{"compound": "3C-SiC", "space_group": "F-43m", "system": "B substituting for Si neighboring Al substituting for Si, 3C polytype, charge -1, spin 1/2, about Cs symmetry, nucleus: C with 3 Si at 1.85 to 1.87 Å and 1 Al at 1.98 Å, 3.39 Å from the atom with the most spin", "method": "r2SCAN on HSE06 geometries", "site spin magnetisation (Voronoi-cell integration) [electrons]": 0.031}
{"compound": "zinc-blende SiGe", "space_group": "F-43m", "system": "S substituting for Si, an ordered alloy, charge +1, spin 1/2, about Td symmetry, nucleus: Ge with 4 Si at 2.39 to 2.40 Å, 3.93 Å from the atom with the most spin, mean of 12 alike", "method": "HSE06", "site spin magnetisation (Voronoi-cell integration) [electrons]": 0.002}
{"compound": "GaN", "system": "Mo interstitial, charge +3, spin 3/2, about Cs symmetry, nucleus: Ga with 4 N at 1.91 to 2.02 Å, 2.81 Å from the atom with the most spin", "method": "PBEsol on HSE06 geometries", "site spin magnetisation (Voronoi-cell integration) [electrons]": 0.013}
{"compound": "m-ZrO2", "system": "Li substituting for Zr, charge -2, spin 1/2, about C1 symmetry, nucleus: Zr with 7 O at 2.03 to 2.25 Å, 2.17 Å from the atom with the most spin", "method": "r2SCAN on HSE06 geometries", "remark": "this charge is never the stable one", "site spin magnetisation (Voronoi-cell integration) [electrons]": -0.015}
{"compound": "monoclinic HfO2", "space_group": "P21/c", "system": "S on O's site next to a vacancy of O, charge -1, spin 1/2, on the O site with 3 Hf at a mean 2.08 Å and the O site with 3 Hf at a mean 2.08 Å, about C1 symmetry, nucleus: Hf with 6 O at 2.04 to 2.31 Å and 1 S at 2.40 Å, 4.46 Å from the atom with the most spin", "method": "DD-PBE0 on HSE06 geometries", "remark": "this charge is never the stable one", "site spin magnetisation (Voronoi-cell integration) [electrons]": 0.016}
{"compound": "AlN", "system": "Au substituting for Al, charge -1, spin 1/2, about C3v symmetry, nucleus: Au with 4 N at 2.15 to 2.20 Å, part of the defect and with the most spin", "method": "r2SCAN on HSE06 geometries", "site spin magnetisation (Voronoi-cell integration) [electrons]": 0.376}
{"compound": "HfSiO4", "space_group": "I41/amd", "system": "N on O's site next to N on O's site, charge +1, spin 1/2, about C1 symmetry, nucleus: Si with 3 O at 1.60 to 1.61 Å and 1 N at 1.78 Å, 1.78 Å from the atom with the most spin", "method": "PBEsol on HSE06 geometries", "remark": "a lower, rearranged state exists", "site spin magnetisation (Voronoi-cell integration) [electrons]": 0.012}
{"compound": "GaP", "system": "P vacancy neighboring Si substituting for Ga, charge +1, spin 1/2, about Cs symmetry, nucleus: Ga with 4 P at 2.35 to 2.39 Å, 3.91 Å from the atom with the most spin, mean of 2 alike", "method": "DD-PBE0 on HSE06 geometries", "remark": "this charge is never the stable one", "site spin magnetisation (Voronoi-cell integration) [electrons]": 0.023}
{"compound": "Si2N2O", "space_group": "Cmc21", "system": "vanadium (V, which isn't a vacancy) on Si's site, charge 0, spin 1/2, about C1 symmetry, nucleus: Si with 1 O at 1.62 Å and 3 N at 1.70 to 1.73 Å, 3.01 Å from the atom with the most spin", "method": "DD-PBE0 on HSE06 geometries", "site spin magnetisation (Voronoi-cell integration) [electrons]": 0.003}
{"compound": "Si", "system": "Mn interstitial neighboring a substitutional Ga atom, charge +1, spin 5/2, about C3v symmetry, nucleus: Mn with 1 Ga at 2.47 Å and 9 Si at 2.52 to 2.82 Å, part of the defect and with the most spin", "method": "HSE06", "site spin magnetisation (Voronoi-cell integration) [electrons]": 4.214, "s contribution to the site's PAW-sphere spin magnetisation [electrons]": 0.029, "integrated p spin density inside the atomic PAW sphere [electrons]": 0.031, "atomic d spin population ρd (PAW sphere) [electrons]": 4.031}
{"compound": "HfZrO4", "space_group": "Pc", "system": "W substituting for Hf neighboring Al substituting for Zr, polar orthorhombic phase, Hf and Zr in alternate (001) planes, charge -2, spin 3/2, about C1 symmetry, nucleus: Hf with 7 O at 2.05 to 2.23 Å, 3.44 Å from the atom with the most spin", "method": "PBEsol on HSE06 geometries", "site spin magnetisation (Voronoi-cell integration) [electrons]": 0.014}
{"compound": "diamond-cubic Ge", "space_group": "Fd-3m", "system": "Hg on Ge's site, at the measured lattice, charge 0, spin 1, about C3v symmetry, nucleus: Ge with 3 Ge at 2.43 Å and 1 Hg at 2.50 Å, 2.5 Å from the atom with the most spin", "method": "PBEsol on HSE06 geometries", "remark": "the ground state is unsure; probably depends on the cell's size; sensitive to the k-mesh", "site spin magnetisation (Voronoi-cell integration) [electrons]": 0.013}
{"compound": "tetragonal rutile SnO2", "system": "F substituting for O neighboring Al substituting for Sn, charge +1, spin 1/2, about Cs symmetry, nucleus: Sn with 6 O at 2.02 to 2.24 Å, 2.24 Å from the atom with the most spin", "method": "PBEsol on HSE06 geometries", "site spin magnetisation (Voronoi-cell integration) [electrons]": -0.005}
{"compound": "bixbyite In2O3", "space_group": "Ia-3", "system": "vanadium (V, which isn't a vacancy) on In's site, charge 0, spin 1, on the In site with 6 O at a mean 2.19 Å, about C2 symmetry, nucleus: V with 6 O at 2.02 to 2.15 Å, part of the defect and with the most spin", "method": "HSE06", "site spin magnetisation (Voronoi-cell integration) [electrons]": 1.893, "s contribution to the site's PAW-sphere spin magnetisation [electrons]": 0.012, "integrated p spin density inside the atomic PAW sphere [electrons]": 0.014, "atomic d spin population ρd (PAW sphere) [electrons]": 1.840}
{"compound": "quartz (SiO2)", "space_group": "P3221", "system": "Sn substituting for Si neighboring Hf substituting for Si, charge -1, spin 1/2, about C1 symmetry, nucleus: Sn with 4 O at 1.99 to 2.06 Å, part of the defect and with the most spin", "method": "DD-PBE0 on HSE06 geometries", "remark": "a lower, rearranged state exists", "site spin magnetisation (Voronoi-cell integration) [electrons]": 0.478}
{"compound": "hexagonal La2O3", "system": "H interstitial neighboring Al substituting for La, charge 0, spin 1/2, about C1 symmetry, nucleus: La with 7 O at 2.33 to 2.76 Å, 6.75 Å from the atom with the most spin", "method": "DD-PBE0 on HSE06 geometries", "remark": "this charge is never the stable one; the cell is far too small for this state", "site spin magnetisation (Voronoi-cell integration) [electrons]": 0.005}
{"compound": "ZrSiO4", "space_group": "I41/amd", "system": "Al on Si's site, charge 0, spin 1/2, about Cs symmetry, nucleus: Al with 4 O at 1.70 to 1.82 Å, part of the defect, 1.82 Å from the atom with the most spin", "method": "DD-PBE0 on HSE06 geometries", "remark": "a lower, rearranged state exists", "site spin magnetisation (Voronoi-cell integration) [electrons]": -0.005}
{"compound": "β-Si3N4", "space_group": "P63/m", "system": "Ti substituting for Si neighboring antisite Si on the N sublattice, charge +3, spin 1, on the N site with 3 Si at a mean 1.74 Å, about Cs symmetry, nucleus: Si with 4 N at 1.67 to 1.88 Å and 1 Si at 2.50 Å, 2.95 Å from the atom with the most spin", "method": "HSE06", "site spin magnetisation (Voronoi-cell integration) [electrons]": 0.003, "s contribution to the site's PAW-sphere spin magnetisation [electrons]": 0.001, "atomic d spin population ρd (PAW sphere) [electrons]": 0.001}